Calculated properties

(0001) surface of 4H-SiC with every top-layer Si atom terminated by a single OH, W atom (in F5W; bonded to 5 F, and to O of the surface) of the adsorbed product of the step O-H* + WF6 → O-WF5* + HF, θ = 1.02 nm⁻² / r2SCAN ΔSCF on r2SCAN+rVV10 geometries (remark: not checked against measurements; an idealized termination; the product may have lower forms; less sure, as electrons probably drifted into a level that the hole pulls down; less sure for a transition metal in a compound) / core-level W 4f7/2 binding-energy shift (relative to W bonded to 6 F in gaseous WF6): -4.13 eV / final-state (screening) part of the W 4f7/2 shift (relative to W bonded to 6 F in gaseous WF6): -2.85 eV